[r2SCAN meta-GGA] CoNi₂(110) slab (space group #15), slab thickness = 10.6 Å: surface energy = 2.72 J m⁻²
[PET-OMAD-S (machine-learned potential)] InAlPAs(010) slab (space group #8), slab thickness = 8.2 Å: surface energy = 0.71 J m⁻²
[MACE-MPA-0 (machine-learned potential)] SnCdSe2 (space group P4/mmm), (110) surface, 5.8 Å film: surface energy = 0.15 J m⁻²
[HSE06 hybrid DFT] VMo4Si3 (space group I4/mcm), (101) surface, 8.6 Å film (remark: doubtful: it includes the strain energy of another functional's geometry): surface energy = 2.62 J m⁻²
[GGA-PBEsol] ZnGaAsS(11-20) slab (space group #160), slab thickness = 13.7 Å: surface energy = 0.57 J m⁻²
[PET-OMat-S (machine-learned potential)] Ta3TiC2Sn2 (space group P3m1), (11-20) surface, 4.8 Å film: surface energy = 1.91 J m⁻²
[PBEsol+D3(BJ)] AsTe2 (space group P-3m1), (10-11) surface, 15.0 Å film (remark: doubtful: it includes the strain energy of another functional's geometry): surface energy = 0.80 J m⁻²
[MEAM (force field)] CoPd₂(100) slab (space group #12), slab thickness = 4.8 Å: surface energy = 1.91 J m⁻²
[optB88-vdW] Ag₂ClF₂(001) slab (space group #70), slab thickness = 4.7 Å: surface energy = 0.43 J m⁻²
[HSE12s] TiAuAl(11-20) slab (space group #194), slab thickness = 8.8 Å (remark: doubtful: it includes the strain energy of another functional's geometry): surface energy = 1.82 J m⁻²
[rev-vdW-DF2] BaPtGa(100) slab (space group #129), slab thickness = 4.6 Å (remark: doubtful: it includes the strain energy of another functional's geometry): surface energy = 0.60 J m⁻²
[BLYP+D3(BJ)] InGa₂AlP₄(11-20) slab (space group #156), slab thickness = 5.9 Å (remark: doubtful: it includes the strain energy of another functional's geometry): surface energy = 1.07 J m⁻²
[SevenNet-l3i5 (machine-learned potential)] BaMnWO₆(11-20) slab (space group #149), slab thickness = 10.2 Å: surface energy = 0.79 J m⁻²
[SevenNet-0 (machine-learned potential)] Ni₅Ga₂Sb(100) slab (space group #139), slab thickness = 5.6 Å: surface energy = 1.23 J m⁻²
[HSE06 hybrid DFT] Ag₅Cu(110) slab (space group #123), slab thickness = 8.1 Å (remark: doubtful: it includes the strain energy of another functional's geometry): surface energy = 0.88 J m⁻²
[EAM (force field)] Ag₃Al(100) slab (space group #12), slab thickness = 8.0 Å: surface energy = 1.00 J m⁻²
[HSEsol] Mg₂CdZn₂S₅(100) slab (space group #119), slab thickness = 7.8 Å (remark: doubtful: it includes the strain energy of another functional's geometry): surface energy = 0.56 J m⁻²
[PET-OMAD-S (machine-learned potential)] PbSnSe2 (space group Cmmm), (001) surface, 15.1 Å film: surface energy = 0.23 J m⁻²
[GGA-PBEsol] MgZn₄Se₄Te(010) slab (space group #8), slab thickness = 6.1 Å: surface energy = 0.42 J m⁻²
[HSE06 hybrid DFT] Na3H2I (space group Immm), (100) surface, 8.6 Å film: surface energy = 0.26 J m⁻²
[GGA-PBEsol] LuHOSe(010) slab (space group #11), slab thickness = 5.8 Å: surface energy = 0.76 J m⁻²
[r2SCAN+rVV10] Hf₃Cu(110) slab (space group #123), slab thickness = 4.4 Å: surface energy = 1.99 J m⁻²
[GGA-PBEsol] Mg₂Pt(101) slab (space group #140), slab thickness = 6.3 Å: surface energy = 1.24 J m⁻²
[r2SCAN+rVV10] L10 VRh(110) slab, slab thickness = 15.3 Å: surface energy = 3.09 J m⁻²
[DFT-LDA] rock-salt TaC(001) slab, slab thickness = 4.4 Å (remark: doubtful: it includes the strain energy of another functional's geometry): surface energy = 2.19 J m⁻² [expt.: TaC (phase not stated): mean surface energy = 1.29 J/m² (1373 K)]
[SevenNet-0 (machine-learned potential)] NiV₂O₆(010) slab (space group #38), slab thickness = 10.7 Å: surface energy = 0.53 J m⁻²
[MACE-MPA-0 (machine-learned potential)] CoCu8 (space group I4/mmm), (001) surface, 5.3 Å film: surface energy = 1.51 J m⁻²
[BEEF-vdW] Sc₄AsSe₄(001) slab (space group #87), slab thickness = 8.1 Å (remark: doubtful: it includes the strain energy of another functional's geometry): surface energy = 0.41 J m⁻²
[GGA-PBEsol] TaVMoC2 (space group R3m), (11-20) surface, 6.0 Å film: surface energy = 3.41 J m⁻²
[HSE06 hybrid DFT] TaIrRh(10-10) slab (space group #194), slab thickness = 7.6 Å (remark: doubtful: it includes the strain energy of another functional's geometry): surface energy = 2.53 J m⁻²
[r2SCAN meta-GGA] Ba₂La₄Sb₃O₂(101) slab (space group #139), slab thickness = 14.5 Å: surface energy = 0.75 J m⁻²
[PET-OMat-S (machine-learned potential)] VMoAs₄(010) slab (space group #8), slab thickness = 9.8 Å: surface energy = 1.32 J m⁻²